Calculated properties

CuAg (space group Pmma, No. 51), lattice parameters set to AgAu values by PBEsol → reflectivity at 589 nm 68.05 %, index of refraction at 589 nm 1.154, k at 589 nm 3.131, index of refraction at 193 nm 1.002, k at 193 nm 1.224
ordered Ta1.25Nb0.75MnIn (space group I4mm, No. 107), at 7.5 gigapascals by vdW-DF2 → reflectivity at 589 nm 60.59 %, index of refraction at 589 nm 4.271, k at 589 nm 3.946, index of refraction at 193 nm 0.966, k at 193 nm 2.789
Cu3Au-type Pt3Sn by SCAN → reflectivity at 589 nm 61.61 %, index of refraction at 589 nm 5.548, k at 589 nm 3.864, index of refraction at 193 nm 2.150, k at 193 nm 1.593
SrCa2CuSi2O8 (space group P-3m1, No. 164) by PBEsol → reflectivity at 589 nm 10.70 %, index of refraction at 589 nm 1.916, k at 589 nm 0.281, index of refraction at 193 nm 2.437, k at 193 nm 0.579